Crystal & Symmetry & Theory & Remark & Magnetic moment per atom [μB/atom] \\
\hline
Sr4Zn3Ga & Pmm2 & DFT (r2SCAN) & - & 0.09 \\
orthorhombic ScB$_3$O$_6$ & Ibam & DFT (r2SCAN) & - & 0.00 \\
orthorhombic BPS$_4$ & I222 & r2SCAN+rVV10 & - & 0.00 \\
rhombohedral Ba$_2$O(OH)$_2$ & R-3m & DFT (r2SCAN) & - & 0.00 \\
tetragonal K$_2$Na$_4$Be$_2$O$_5$ & P4$_2$/mnm & DFT (r2SCAN) & - & 0.00 \\
W3MoS8 & P-6m2 & r2SCAN+rVV10 & - & 0.00 \\
monoclinic Hf$_2$S$_3$ & C2/m & DFT (r2SCAN) & - & 0.00 \\
orthorhombic Ce$_2$Ru$_2$Sn & Cmmm & DFT (r2SCAN) & - & 0.00 \\
Ag5Zn4Al & P4/mmm & DFT (r2SCAN) & - & 0.00 \\
rhombohedral PrInTe$_2$ & R-3m & r2SCAN+rVV10 & 4f moments left out & 0.00 \\
orthorhombic Fe$_3$Ni & Cmmm & DFT (r2SCAN) & - & 2.21 \\
FeNi7 & P4/mmm & DFT (r2SCAN) & - & 0.99 \\
rhombohedral Ba$_3$SrN$_2$F$_2$ & R3m & DFT (r2SCAN) & - & 0.00 \\
tetragonal Eu$_2$CoRu$_3$Ge$_4$ & P-4m2 & DFT (r2SCAN) & - & 1.37 \\
orthorhombic Mg$_3$MnTe$_4$ & Pmn2$_1$ & DFT (r2SCAN) & - & 0.00 \\
HfVW & Cmcm & DFT (r2SCAN) & - & 0.00 \\